Calculations on the complex formed by a F interstitial and a F atom occupying an O lattice site (F_{i}–F_{O}) in monoclinic HfO2 (P21/c, No. 14) (charge -1, spin 1/2, on the O site with 3 Hf at a mean 2.08 Å, about C1 symmetry, nucleus: F with 3 Hf at 2.19 to 2.65 Å, 1 F at 2.23 Å and 3 O at 2.35 to 2.47 Å, part of the defect, 2.65 Å from the atom with the most spin) with r2SCAN on HSE06 geometries (remark: in a test radical the isotropic part was over 25% off the all-electron value) yield an a_iso(¹⁹F) of 30.3 MHz and a ¹⁹F axial hyperfine parameter (A∥ − a_iso)/2 of 3.48 MHz.
With DD-PBE0 on HSE06 geometries, we obtain for interstitial F next to interstitial H in InGaZnO4 (P2/m) (Ga and Zn ordered in rows, charge +1, spin 1/2, about C1 symmetry, nucleus: F with 2 Zn at 1.96 to 1.99 Å, 1 Ga at 2.02 Å and 1 H at 2.08 Å, part of the defect, 4.31 Å from the atom with the most spin) (remark: a lower, rearranged state exists) an a_iso(¹⁹F) of 32.3 MHz, a ¹⁹F axial hyperfine parameter (A∥ − a_iso)/2 of 27.2 MHz and a spin-up minus spin-down electron count in the atom's Voronoi cell of 0.012 electrons.
Calculations on the complex formed by an In vacancy and a F atom occupying an O lattice site (VIn–FO) in bixbyite In2O3 (Ia-3, No. 206) (charge -1, spin 1/2, on the In site with 6 O at a mean 2.19 Å, about C1 symmetry, nucleus: F with 3 In at 2.21 to 2.31 Å, part of the defect, 4.61 Å from the atom with the most spin) with r2SCAN on HSE06 geometries (remark: this charge is never the stable one; in a test radical the isotropic part was over 25% off the all-electron value) yield an a_iso(¹⁹F) of -0.44 MHz and a ¹⁹F axial hyperfine parameter (A∥ − a_iso)/2 of 0.71 MHz.
Calculations on the complex formed by a F interstitial and a Si vacancy (F_{i}–V_{Si}) in Si (charge -1, spin 1, about C3v symmetry, nucleus: F with 1 Si at 1.63 Å, part of the defect, 2.82 Å from the atom with the most spin) with PBEsol on HSE06 geometries (remark: rough, as it's sensitive to the k-mesh; in a test radical the isotropic part was over 25% off the all-electron value) yield an a_iso(¹⁹F) of -1.30 MHz and a ¹⁹F axial hyperfine parameter (A∥ − a_iso)/2 of -3.67 MHz.
Calculations on the complex formed by a H interstitial and a F atom occupying an O lattice site (H_{i}–F_{O}) in alpha-quartz SiO2 (charge +1, spin 1/2, about C1 symmetry, nucleus: F with 2 Si at 1.73 to 1.79 Å, part of the defect, 3.77 Å from the atom with the most spin) with DD-PBE0 on HSE06 geometries (remark: this charge is never the stable one) yield an a_iso(¹⁹F) of 0.91 MHz, a ¹⁹F axial hyperfine parameter (A∥ − a_iso)/2 of 1.36 MHz and a spin-up minus spin-down electron count in the atom's Voronoi cell of 0.000 electrons.
Calculations on the complex formed by an O vacancy and a F atom occupying an O lattice site (VO–FO) in ordered Hf0.5Zr0.5O2 (Pc, No. 7) (polar orthorhombic phase, Hf and Zr in alternate (001) planes, charge 0, spin 1/2, on the O site with 2 Hf and 1 Zr at a mean 2.11 Å and the O site with 2 Hf and 2 Zr at a mean 2.19 Å, about C1 symmetry, nucleus: F with 2 Hf at 2.19 to 2.28 Å, 1 Zr at 2.31 Å and 1 O at 2.50 Å, part of the defect, 5.12 Å from the atom with the most spin) with HSE06 (remark: in a test radical the isotropic part was over 25% off the all-electron value) yield an a_iso(¹⁹F) of 6.16 MHz and a ¹⁹F axial hyperfine parameter (A∥ − a_iso)/2 of 2.40 MHz.
Calculations on F on O's site next to a vacancy of O in monoclinic ZrO2 (P21/c) (charge 0, spin 1/2, on the O site with 4 Zr at a mean 2.21 Å and the O site with 3 Zr at a mean 2.09 Å, about C1 symmetry, nucleus: F with 3 Zr at 2.14 to 2.27 Å, part of the defect, 2.23 Å from the atom with the most spin) with r2SCAN on HSE06 geometries (remark: in a test radical the isotropic part was over 25% off the all-electron value) yield an a_iso(¹⁹F) of 31.2 MHz and a ¹⁹F axial hyperfine parameter (A∥ − a_iso)/2 of 19.2 MHz.
Calculations on F on O's site next to a vacancy of Ga in beta-Ga2O3 (C2/m) (charge +1, spin 3/2, on the Ga site with 4 O at a mean 1.84 Å and the O site with 3 Ga at a mean 1.91 Å, about Cs symmetry, nucleus: F with 2 Ga at 1.96 Å, part of the defect, 3.06 Å from the atom with the most spin) with r2SCAN on HSE06 geometries (remark: the ground state is unsure; in a test radical the isotropic part was over 25% off the all-electron value) yield an a_iso(¹⁹F) of -0.78 MHz and a ¹⁹F axial hyperfine parameter (A∥ − a_iso)/2 of 2.66 MHz.
Calculations on the complex formed by a F interstitial and a Si vacancy (F_{i}–V_{Si}) in 4H-SiC (4H polytype, charge -2, spin 1/2, on the quasi-cubic site of Si, about Cs symmetry, nucleus: F with 1 C at 1.42 Å, part of the defect, 2.37 Å from the atom with the most spin) with HSE06 (remark: in a test radical the isotropic part was over 25% off the all-electron value) yield an a_iso(¹⁹F) of 129 MHz and a ¹⁹F axial hyperfine parameter (A∥ − a_iso)/2 of 60.8 MHz.
Calculations on the complex formed by a Ga vacancy and a F atom occupying a N lattice site (VGa–FN) in GaN (charge 0, spin 1/2, about C1 symmetry, nucleus: F with 3 Ga at 2.06 to 2.11 Å, part of the defect, 3.62 Å from the atom with the most spin) with HSE06 (remark: in a test radical the isotropic part was over 25% off the all-electron value) yield an a_iso(¹⁹F) of -3.95 MHz and a ¹⁹F axial hyperfine parameter (A∥ − a_iso)/2 of 1.88 MHz.
Calculations on the complex formed by an Al vacancy and a F atom occupying an O lattice site (VAl–FO) in α-Al2O3 (R-3c, No. 167) (charge 0, spin 1, about C1 symmetry, nucleus: F with 3 Al at 1.85 to 2.06 Å, part of the defect, 3.1 Å from the atom with the most spin) with DD-PBE0 on HSE06 geometries yield an a_iso(¹⁹F) of 0.62 MHz, a ¹⁹F axial hyperfine parameter (A∥ − a_iso)/2 of 3.16 MHz and a spin-up minus spin-down electron count in the atom's Voronoi cell of 0.003 electrons.
Calculations on the complex formed by a Sn vacancy and a F atom occupying an O lattice site (VSn–FO) in rutile SnO2 (charge -2, spin 1/2, about C1 symmetry, nucleus: F with 2 Sn at 2.05 to 2.07 Å, part of the defect, 4.54 Å from the atom with the most spin) with r2SCAN on HSE06 geometries (remark: in a test radical the isotropic part was over 25% off the all-electron value) yield an a_iso(¹⁹F) of -0.23 MHz and a ¹⁹F axial hyperfine parameter (A∥ − a_iso)/2 of 0.83 MHz.